Calculated properties

Q: What does RPBE+SOC give for rhombohedral Ni3Se2 (R32)?
A: The theoretical electronic band gap is 0.00 eV.

Q: What does PBE give for orthorhombic Na<sub>2</sub>Bi<sub>2</sub>SO<sub>3</sub> (Imm2)?
A: The theoretical electronic band gap is 1.53 eV.